First-principles data

| crystal | symmetry | case | functional | remark | result |
|---|---|---|---|---|---|
| cubic CoCuAl<sub>2</sub> | #225 | neutral cobalt monovacancy (VCo), periodic cell with 32 atoms | PBEsol | - | density of states within about 0.4 eV of the Fermi level 0.490 states/eV per atom |
| tetragonal Hf<sub>4</sub>NbC<sub>2</sub>N<sub>3</sub> | #107 | neutral hydrogen in an interstitial position (H<sub>i</sub>), periodic cell with 50 atoms | PBEsol | - | density of states within about 0.4 eV of the Fermi level 0.279 states/eV per atom |
| orthorhombic Nb<sub>2</sub>MoVS<sub>8</sub> | #25 | neutral niobium monovacancy (v<sub>Nb</sub>) (site 2 of 2), periodic cell with 24 atoms | rVV10 | - | density of states within about 0.4 eV of the Fermi level 0.596 states/eV per atom; net spin moment of the cell 0.000 μB; largest spin moment on one atom 0.000 μB |
| monoclinic Ba<sub>6</sub>PdAg<sub>5</sub> | #12 | neutral silver monovacancy (VAg) (next to 4 Ag, 8 Ba and 2 Pd), periodic cell with 36 atoms | PBEsol | - | density of states within about 0.4 eV of the Fermi level 0.766 states/eV per atom |
| RhSn2 | I4/mcm | Sc substituting for Rh, 1 in 8 | HSE06 | - | density of states within about 0.4 eV of the Fermi level 0.361 states/eV per atom |
| trigonal Y<sub>3</sub>PtAuAgIn<sub>3</sub> | #143 | neutral hydrogen in an interstitial position (H<sub>i</sub>), periodic cell with 27 atoms | r2SCAN | - | density of states within about 0.4 eV of the Fermi level 0.344 states/eV per atom |
| trigonal TaRhP | #157 | neutral carbon in an interstitial position (C<sub>i</sub>), periodic cell with 27 atoms | PBEsol | doubtful: the average over energy may be far from the value at the Fermi level itself, and can even change the other way | density of states within about 0.4 eV of the Fermi level 0.450 states/eV per atom |
| NbCo2Al3 | P4/mmm | neutral Nb-on-Al antisite (8-fold site), 24-atom cell | PBEsol | - | density of states within about 0.4 eV of the Fermi level 0.559 states/eV per atom |
| trigonal HfTa<sub>3</sub>C<sub>2</sub> | #164 | niobium incorporated on the hafnium sublattice (NbHf), sublattice concentration 1/6 | PBEsol | - | density of states within about 0.4 eV of the Fermi level 0.502 states/eV per atom |
| Ni2CuAgIn2 | Amm2 | - | LDA | - | density of states within about 0.4 eV of the Fermi level 0.438 states/eV per atom |
| Fe3CoP4 | Pm | - | PBEsol | - | density of states within about 0.4 eV of the Fermi level 0.528 states/eV per atom; largest spin moment on one atom 0.282 μB |
| rhombohedral Ta<sub>4</sub>Mo<sub>3</sub> | #166 | - | rMS-RPBEl | - | density of states within about 0.4 eV of the Fermi level 0.788 states/eV per atom |